1. corundum-structured Al2O3(11−20)–Cu3Au(111) interface: r²SCAN+rVV10 (remark: this method failed a lab check: a work of adhesion's change between two substrates) ideal work of separation 1.27 J/m^2, work of adhesion (capped at twice the metal surface energy) 1.27 J/m^2, wetting angle θ 103 deg
2. LaSb(100) contact on MnF2(110): r²SCAN+rVV10 with HSE06 band edges (remark: this method failed a lab check: a barrier's change between two metals on one substrate) electron barrier height 1.86 eV, hole barrier height 2.96 eV
3. tetragonal HfO2(001) on an InNbO4(010) substrate: r²SCAN+rVV10 ideal work of separation 2.03 J/m^2, shortest nearest-neighbour distance across the interface 2.24 Å, interface dipole Δ 1.10 eV
4. F-43m InSb(110) on P-4m2 InGaSb2(100) [zincblende (110)], fit 3: r²SCAN+rVV10 with dielectric-dependent hybrid r²SCAN band edges (remark: this method missed its lab check) valence band offset (InSb relative to InGaSb2) -0.05 eV, conduction band offset (InSb relative to InGaSb2) -0.04 eV
5. La5Si3 in contact with Si(100), with interfacial Ag: r²SCAN with HSE06 band edges (remark: this method failed its lab check) electron barrier height 0.25 eV, hole barrier height 0.87 eV
6. Bi2O2Se(112)/Ba2HfS4(110) heterojunction: r²SCAN+rVV10 with HSE06 band edges valence band offset (Bi2O2Se relative to Ba2HfS4) 0.15 eV
7. ZrGa in contact with GaN(0001): DFT (r2SCAN) interfacial energy γ 0.50 J/m^2
8. CoSi(110) contact on NbO2(100): r²SCAN+rVV10 with HSE06 band edges (remark: this method failed a lab check: a barrier's change between two metals on one substrate) electron barrier height 0.42 eV, hole barrier height 1.10 eV
9. Nb2C(01−12)–La(001) interface: r²SCAN+rVV10 ideal work of separation 2.74 J/m^2, work of adhesion (capped at twice the metal surface energy) 1.68 J/m^2, wetting angle θ 0 deg, interface spacing 2.01 Å
10. crystalline TiZrC2 on top of Al2O3, with 4.5 interfacial O atoms per nm²: DFT (r2SCAN) (remark: a learned potential made the glass) Φm of the separated electrode 4.544 eV
11. Sr2Nb5O9(001) on a SiB3(010) substrate: r²SCAN+rVV10 (remark: this method failed a lab check: work of separation) ideal work of separation 1.59 J/m^2
12. Pt3Si(11-1) on a CoSi2(111) substrate: r²SCAN+rVV10 ideal work of separation 3.32 J/m^2, shortest nearest-neighbour distance across the interface 2.26 Å, work function difference (Pt3Si minus CoSi2) 0.14 eV
13. a-SiO2/mostly crystalline HfO2 interface with a 50/50 In/Nb mixed-oxide layer: r²SCAN with HSE06's opening (remark: a learned potential made the glass) calculated slab energy gap (Ec − Ev) 4.130 eV
14. Al0.375Ga0.625N/GaN on GaN(10−10): HSE06+SOC (remark: this method failed a lab check: barrier for holes) valence band offset (Al0.375Ga0.625N relative to GaN) -0.232 eV
15. HoHg(110) on a SrHg(100) substrate: r²SCAN+rVV10 ideal work of separation 1.74 J/m^2, shortest nearest-neighbour distance across the interface 2.83 Å, work function difference (HoHg minus SrHg) -0.04 eV
16. La0.5Ti0.5O1.07N0.46/GaN stack: r²SCAN with hybrid band edges (remark: a learned potential made the glass; this method failed a lab check: barrier for electrons) ΔEc (La0.5Ti0.5O1.07N0.46 relative to GaN) 0.811 eV